PBE gives HfWN2 (P-6m2) (+1.2% biaxial strain in the (0001) plane) a lattice strain perpendicular to the (0001) planes of -1.123 %. PBEsol gives niobium subcarbide (P-3m1, #164) (+2.4% biaxial strain parallel to (0001)) a lattice strain perpendicular to the (0001) planes of -1.477 %. PBE+D3(BJ) gives Ga2In2SSe3 (P3m1, #156) (+4.5% biaxial strain parallel to (0001)) a lattice strain perpendicular to the (0001) planes of -2.989 %. PBEsol gives AlInCu2O4 (P-3m1, #164) (+1.6% biaxial strain parallel to (0001)) a lattice strain perpendicular to the (0001) planes of -0.790 %. LDA predicts that Cu5Ni2 (R-3m, #166) (+1.2% biaxial strain parallel to (0001)) has a lattice strain perpendicular to the (0001) planes of -0.882 %. PBEsol predicts that ordered W0.5Mo0.5N (P-3m1, #164) (+1% biaxial strain parallel to (0001)) has a lattice strain perpendicular to the (0001) planes of -0.645 %. PBEsol predicts that ordered Si0.5Ge0.5 (R3m, #160) (+0.8% biaxial strain parallel to (0001)) has a lattice strain perpendicular to the (0001) planes of -0.336 %. PBEsol gives Al3In2Sc2N7 (R3m, #160) (-3% biaxial strain parallel to (0001)) a lattice strain perpendicular to the (0001) planes of 1.218 %. r2SCAN gives LaFe3B4O12 (R32) (-0.75% biaxial strain in the (0001) plane) (remark: not the ground state) a lattice strain perpendicular to the (0001) planes of 0.866 %. PBE predicts that AlIn5N6 (R3, #146) (-3.6% biaxial strain parallel to (0001)) has a lattice strain perpendicular to the (0001) planes of 2.457 %. PBE predicts that Sn2Co3S2 (R-3m, #166) (+0.5% biaxial strain parallel to (0001)) has a lattice strain perpendicular to the (0001) planes of -0.295 %. LDA predicts that AlW3C2 (P63/mmc, #194) (+0.75% biaxial strain parallel to (0001)) has a lattice strain perpendicular to the (0001) planes of -0.693 %. PBEsol predicts that Nb4HfC2N3 (R3m, #160) (-1.6% biaxial strain parallel to (0001)) has a lattice strain perpendicular to the (0001) planes of 1.406 %. PBEsol gives Cu3S2Se (P-6m2, #187) (-4.5% biaxial strain parallel to (0001)) a lattice strain perpendicular to the (0001) planes of 2.570 %. PBE+D3(BJ) gives sulphotsumoite (Bi3Te2S) (-0.8% biaxial strain parallel to (0001)) a lattice strain perpendicular to the (0001) planes of 0.958 %. PBE predicts that NiAs-type manganese(II) selenide (-2% biaxial strain parallel to (0001)) has a lattice strain perpendicular to the (0001) planes of 1.321 %.